DFT results

Q: What does r²SCAN give for AcSi7P10 [#1]?
A: The normalized first moment of the occupied P 3p projected density of states about E_F is -4.71 eV.

Q: What does r²SCAN give for intermetallic Mg2In5Ga2 [#2]?
A: The ε′(633 nm) is -33 and the dielectric loss factor ε″ at 633 nm wavelength is 22.

Task: estimate the r2SCAN+U result for KV4O10 [Cmcm].
Answer: relative change in magnetic moment per unit volumetric strain, (dM/M)/(dV/V) 0.23 and inverse volume compressibility 51.2 GPa

Task: estimate the r²SCAN result for Mg2AlSi2 [P-1].
Answer: number of electrons in occupied 3p states per Al atom 2.3, normalized first moment of the occupied Al 3p projected density of states about E_F -5.01 eV, number of electrons in occupied 3p states per Si atom 3.6 and normalized first moment of the occupied Si 3p projected density of states about E_F -3.69 eV

Task: estimate the r²SCAN result for intermetallic Ti4NbZn [#12] (remark: metallic, and in good metals electrons carry most of the heat).
Answer: B/G 2.46, longitudinal acoustic velocity 5.65 km/s, transverse sound velocity 2.90 km/s, average sound velocity 3.25 km/s, θ_D 379 K and lower limit of lattice thermal conductivity 0.98 W/(m K)

Q: What does r²SCAN give for Sr3Au2P4 (strontium gold phosphide) [#12] (remark: elastically unstable)?
A: The crystal density is 6.37 g/cm3.

Task: estimate the r²SCAN result for the 193Ir Mössbauer parameters of Ta3IrAl2C (tantalum iridium aluminum carbide) [#227].
Answer: Ir Mössbauer isomer shift with respect to iridium metal 0.73 mm/s

Task: estimate the r²SCAN result for SrFe4Al8 [I4/mmm].
Answer: Fermi-level DOS projected onto Sr 4d orbitals (per eV per Sr atom) 0.32, Fermi-level DOS projected onto Fe 3d orbitals (per eV per Fe atom) 0.92 and Fermi-level DOS projected onto Al 3p orbitals (per eV per Al atom) 0.21

Task: estimate the r2SCAN+U result for LiScVCl6 (lithium scandium vanadium chloride) [#163].
Answer: zz component of the Li electric-field-gradient tensor in its principal axis system -0.019 ×10²¹ V/m², EFG asymmetry (Li) 0.00, abs(C_Q) for Li 0.018 MHz, highest Li NQR frequency 0.009 MHz, zz component of the Sc electric-field-gradient tensor in its principal axis system 0.124 ×10²¹ V/m² and EFG asymmetry (Sc) 0.00

Task: estimate the r²SCAN result for Cu2HfSeS2 [#12].
Answer: B/G 2.38, longitudinal acoustic velocity 3.79 km/s, transverse sound velocity 1.97 km/s, average sound velocity 2.20 km/s, θ_D 245 K and lower limit of lattice thermal conductivity 0.60 W/(m K)

Task: estimate the r²SCAN result for Sr2IO5 [C2].
Answer: hull distance 183 meV atom⁻¹, cohesive energy per atom 4.19 eV atom⁻¹, crystal density 4.32 g/cm3 and formation energy with SOC -1.798 eV atom⁻¹

Task: estimate the r²SCAN result for intermetallic NiCuZn2 [#225].
Answer: lightness in the CIE L*a*b* color space 75, CIELAB a* 14, CIE b* -1 and C* 14